DFT results

r2SCAN run on TiO2 [P2_1/m, monoclinic] finished: G-modulus = 43 GPa, E-modulus = 107 GPa [lab value: TiO2 (phase not stated): shear modulus 111 GPa; TiO2 (rutile, P42/mnm): Young's modulus 283 GPa (ceramic)]
r2SCAN run on Pd8AlGe2 [Immm, orthorhombic] finished: G-modulus = 54 GPa, E-modulus = 145 GPa
r2SCAN run on FeCo4 [I4/m, tetragonal] finished: G-modulus = 110 GPa, E-modulus = 279 GPa
r2SCAN run on K2Li4SrGe24P24 [P4/m, tetragonal] finished: G-modulus = 20 GPa, E-modulus = 48 GPa
r2SCAN run on Mn3WN4 [Pmn21] finished: G-modulus = 44 GPa, E-modulus = 120 GPa
r2SCAN run on Na2Tl5Ag3Mg2Hg2S14 [C222, orthorhombic] finished: G-modulus = 13 GPa, E-modulus = 36 GPa
r2SCAN run on ThPtGe [F-43m, cubic] finished: G-modulus = 25 GPa, E-modulus = 69 GPa
r2SCAN run on LiYHf5Zr10O30 [P1, triclinic] finished: G-modulus = 86.6 GPa, E-modulus = 225 GPa
r2SCAN run on Ca2SnGeS4 [P3_1, trigonal] finished: G-modulus = 26 GPa, E-modulus = 66 GPa
r²SCAN+U+rVV10 run on VO[BO2(OH)2] [P-1, triclinic] finished: G-modulus = 32 GPa, E-modulus = 76 GPa
r2SCAN run on Sc2CuAu [Fm-3m, cubic] finished: G-modulus = 44 GPa, E-modulus = 115 GPa
r2SCAN run on La2LuZr4S10 [C2/m, monoclinic] finished: G-modulus = 49 GPa, E-modulus = 124 GPa
r2SCAN run on Be2BPN4 [I-42m] finished: G-modulus = 243 GPa, E-modulus = 566 GPa
r²SCAN+rVV10 run on CsK2SnBS5 [C2/c, monoclinic] finished: G-modulus = 10 GPa, E-modulus = 26 GPa
r2SCAN run on TlBiS2 [P6_3/mmc, hexagonal] finished: G-modulus = 21 GPa, E-modulus = 55 GPa
r2SCAN run on TaMo4C5 [P6_3/mmc, hexagonal] finished: G-modulus = 224 GPa, E-modulus = 553 GPa
r²SCAN+rVV10 run on MgAl2GeAs4 [I-42m, tetragonal] finished: G-modulus = 36 GPa, E-modulus = 93 GPa
r2SCAN run on LaTaC2 [Pnma] finished: G-modulus = 79 GPa, E-modulus = 202 GPa
r²SCAN+rVV10 run on Cs2Hf6P3Te6 [P-31m, trigonal] finished: G-modulus = 26 GPa, E-modulus = 66 GPa
r²SCAN+rVV10 run on Na3Al16Ge2 [Cmmm, orthorhombic] finished: G-modulus = 30 GPa, E-modulus = 75 GPa
r2SCAN run on HfW7N12 [P-31m, trigonal] finished: G-modulus = 182 GPa, E-modulus = 445 GPa
r²SCAN+rVV10 run on LiAs3O8 [P2_1/c, monoclinic] finished: G-modulus = 114 GPa, E-modulus = 282 GPa
PBEsol run on Pd8InB [P-3m1, trigonal] finished: G-modulus = 54 GPa, E-modulus = 148 GPa
r²SCAN+U run on FeHf(BO3)2 [P-1, triclinic] finished: G-modulus = 57 GPa, E-modulus = 152 GPa